Simulation summary

SbCl5 (antimony(V) chloride) [P63/mmc, no. 194], at p = 1 GPa by PBEsol+D3(BJ) (remark: doubtful) => hole mass (harmonic mean over directions) 3.746 m_e
YBrClI [P-1], +1% uniaxial strain along [010], other dimensions held by rVV10 => hole mass (harmonic mean over directions) 3.769 m_e, energy relative to the unstrained cell 0.661 meV/atom, uniaxial stress, positive in tension 0.675 GPa
AsS (arsenic(II) sulfide) [C2/c, no. 15], at p = 1.5 GPa by DFT-LDA => hole mass (harmonic mean over directions) 0.500 m_e
brownmillerite barium indium oxide by DFT (PBEsol) (remark: doubtful) => hole mass (harmonic mean over directions) 0.701 m_e
C3H9ClSi [P21/m, no. 11], biaxially strained by +2% in the (100) plane by r2SCAN+D3(BJ) (remark: doubtful) => hole mass (harmonic mean over directions) 2.227 m_e
Te2SeSO8 [Cm, no. 8] by mBEEF => hole mass (harmonic mean over directions) 3.457 m_e
SrAsP [Pna21] by WC => hole mass (harmonic mean over directions) 1.303 m_e
C4Cl3CoO4Ge [R3], at 0.5 GPa by rev-vdW-DF2 (remark: doubtful) => hole mass (harmonic mean over directions) 7.661 m_e
CuZn2AlTe4 (copper zinc aluminum telluride) [Ama2, no. 40] by r2SCAN meta-GGA => hole mass (harmonic mean over directions) 0.270 m_e, energy relative to the I-42m order 13.91 meV/atom
PbGe3O8 [C2/m] by DFT-LDA => hole mass (harmonic mean over directions) 1.498 m_e
ordered AlP0.2As0.6Sb0.2 [Imm2, no. 44] by HSE06 hybrid DFT (remark: doubtful) => hole mass (harmonic mean over directions) 0.290 m_e
Zn4O3S [I-42m, no. 121], -0.8% [110] uniaxial strain by optB88-vdW => hole mass (harmonic mean over directions) 0.504 m_e
C10H6Ga2F4N4 [C2/m], -1.5% uniaxial strain along [001] by HISS (remark: doubtful) => hole mass (harmonic mean over directions) 2.019 m_e
KLiCrO4 (potassium lithium chromium oxide) [I-4, no. 82], +2% equibiaxial strain in (001), other strain components zero by r2SCAN+rVV10 (remark: doubtful) => hole mass (harmonic mean over directions) 6.203 m_e
Hf2ZrSiO8 [Cmm2] by r2SCAN meta-GGA => hole mass (harmonic mean over directions) 2.177 m_e
InGa4AlSb6 (indium gallium aluminum antimonide) [Pmm2, no. 25] by r2SCAN meta-GGA => hole mass (harmonic mean over directions) 0.080 m_e, median energy of the optical transitions 3.426 eV
HfSn2S5Se [Cm, no. 8] by vdW-DF-cx (remark: doubtful) => hole mass (harmonic mean over directions) 0.371 m_e
In2Al3P5 [R3m], -2% biaxial strain in the (0001) plane by DFT-LDA => hole mass (harmonic mean over directions) 0.291 m_e
SnAt2 [R-3m, no. 166] by r2SCAN+rVV10+SOC => hole mass (harmonic mean over directions) 0.203 m_e
ordered Al0.75Ga0.25GeSe [R-3m, no. 166] by DFT-LDA => hole mass (harmonic mean over directions) 0.201 m_e, energy relative to the Pm order -0.694 meV/atom
4H-carborundum [P63mc, no. 186], applied [1-100]–[0001] shear of +1.2% by GFN1-xTB (tight binding) => hole mass (harmonic mean over directions) 1.035 m_e, energy relative to the unstrained cell 0.584 meV/atom, shear stress 1.367 GPa; vs experiment: unstrained SiC (4H, P63mc): hole mass = 1 m_e (300 K)
C18H8N4O2 [C2/m, no. 12], -2% [100] uniaxial strain by HSE06+D3(BJ) (remark: doubtful) => hole mass (harmonic mean over directions) 2.063 m_e
GeBrF3 [Cmc21, no. 36], at p = 3 GPa by r2SCAN+rVV10 (remark: doubtful) => hole mass (harmonic mean over directions) 2.030 m_e
BeTe [F-43m] by DFT-LDA => hole mass (harmonic mean over directions) 0.278 m_e
zinc-blende InP [F-43m], +2.25% shear strain between [001] and [110] by PBEsol+D3 => hole mass (harmonic mean over directions) 0.129 m_e, energy relative to the unstrained cell 1.708 meV/atom, shear stress 0.955 GPa; vs experiment: unstrained InP (F-43m): hole mass = 0.4 m_e (298 K)
Pb2Hf7O16 (lead hafnium oxide) [R-3, no. 148], applied [1-100]–[0001] shear of +1.8% by r2SCAN meta-GGA (remark: doubtful) => hole mass (harmonic mean over directions) 1.059 m_e
zinc-blende magnesium telluride by MGGAC => hole mass (harmonic mean over directions) 0.544 m_e
K2GeBr6 [I4/m, no. 87] by HSE06 hybrid DFT (remark: doubtful) => hole mass (harmonic mean over directions) 1.468 m_e
Hg3Zn4Te7 (mercury zinc telluride) [R3m, no. 160], ordered, space group R3m, 43% unlike pairs by r2SCAN meta-GGA => hole mass (harmonic mean over directions) 0.119 m_e
BaSiCl6 [Fm-3m, no. 225] by PBEsol+D3 (remark: doubtful) => hole mass (harmonic mean over directions) 3.079 m_e
FrCrSe2 (francium chromium selenide) [R-3m, no. 166] by AM05+U => hole mass (harmonic mean over directions) 0.442 m_e, largest spin moment on one atom 3.340 μB
SnGeSi4N8 [Pm], +1% uniaxial strain along [100], other dimensions held by r2SCAN meta-GGA (remark: doubtful) => hole mass (harmonic mean over directions) 1.370 m_e